First-principles data

Calculations on K₆Cu₂Sn₅Sb₇ in P3m1, no. 156 (without spin polarization) with r²SCAN yield a volume of 34.2 Å³/atom.
Calculations on NaInSn₂ in P2₁2₁2₁, no. 19 with r²SCAN yield a volume of 30.0 Å³/atom.
Calculations on TaOs₂ in Fd3̄m, no. 227 with PBE yield a volume of 16.1 Å³/atom.
Calculations on NaCaFeH₆ in F4̄3m, no. 216 with r²SCAN yield a volume of 9.7 Å³/atom.